DFT results

PET-OMat-S (machine-learned potential) run on Hf2ZrTiN4 (space group Pmmm) finished: formation energy = -1.79 eV/atom
HSE06 hybrid DFT run on Ag2InNiF8 (space group P2/m) finished: magnetic moment = 0.08 μB/atom
r2SCAN meta-GGA run on ordered CdS0.5Se0.5 (space group R-3m), applied [1-100]–[11-20] shear of +4.5% finished: energy relative to the unstrained cell = 4.929 meV/atom, shear stress = 1.603 GPa
HSE06+D3(BJ) run on tantalum disulphide (space group Fmm2), initial space group Cmm2 finished: calculated band gap = 0.00 eV